Computed values

Task: estimate the revPBE+D3(BJ) result for the (11-20) face of Cd2AsCl [P3m1] (6.6 Å thick) (remark: doubtful: it includes the strain energy of another functional's geometry).
Answer: surface energy per unit area 0.43 J m⁻²

Q: What does DFT (PBEsol) give for the (110) surface of CdZnTe2 [I-42d] (8.9 Å film)?
A: The surface energy per unit area is 0.30 J m⁻².

Task: estimate the PW91 result for the (001) face of titanium monoselenide [Pnma] (6.3 Å thick) (remark: doubtful: it includes the strain energy of another functional's geometry).
Answer: surface energy per unit area 0.77 J m⁻²

Q: What does MACE-MPA-0 (machine-learned potential) give for the (100) face of C11b Zr2Pd (5.0 Å thick) (remark: doubtful: the cell's symmetry or starting geometry may have kept it from a lower structure)?
A: The surface energy per unit area is 1.79 J m⁻².

Task: estimate the PET-OMat-S (machine-learned potential) result for the (110) surface of In [Im-3m] (8.1 Å film).
Answer: surface energy per unit area 0.25 J m⁻²
In the lab, In (I4/mmm) shows a mean surface energy of 0.674 J/m² (high temperature, near melting point).

Q: What does DFT (PBEsol) give for the (100) face of YFe2Si2 [I4/mmm] (5.9 Å thick) (remark: doubtful)?
A: The surface energy per unit area is 2.63 J m⁻².

Task: estimate the DFT (PBEsol) result for the (100) face of CoPd [Pmmn] (5.3 Å thick).
Answer: surface energy per unit area 2.14 J m⁻²

Task: estimate the DFT (r2SCAN) result for the (110) face of L10 FeNi (7.0 Å thick) (remark: doubtful: it includes the strain energy of another functional's geometry).
Answer: surface energy per unit area 2.60 J m⁻²

Task: estimate the DFT-LDA result for the (001) face of zirconium titanate [P2/c] (10.3 Å thick).
Answer: surface energy per unit area 1.30 J m⁻²

Q: What does PET-OMat-S (machine-learned potential) give for the (11-20) surface of Ti2CN [R-3m] (9.1 Å film)?
A: The surface energy per unit area is 3.06 J m⁻².

Q: What does DFT (PBEsol) give for the (11-20) face of CaCuP [P6_3/mmc] (6.0 Å thick)?
A: The surface energy per unit area is 1.31 J m⁻².

Q: What does DFT (PBEsol) give for the (010) face of ScIn2AlN4 [Cm] (6.8 Å thick)?
A: The surface energy per unit area is 1.54 J m⁻².

Q: What does MACE-MPA-0 (machine-learned potential) give for the (010) face of MgCdZn2O4 [Amm2] (12.0 Å thick)?
A: The surface energy per unit area is 2.00 J m⁻².

Q: What does SevenNet-l3i5 (machine-learned potential) give for the (110) surface of K2NaAlF6 [Fm-3m] (5.7 Å film)?
A: The surface energy per unit area is 0.49 J m⁻².

Task: estimate the RPBE result for the (110) face of rutile iridium dioxide (12.8 Å thick) (remark: doubtful: it includes the strain energy of another functional's geometry).
Answer: surface energy per unit area 1.27 J m⁻²

Task: estimate the DFT (PBEsol) result for the (100) face of MgCdHg3S5 [Imm2] (6.2 Å thick).
Answer: surface energy per unit area 0.38 J m⁻²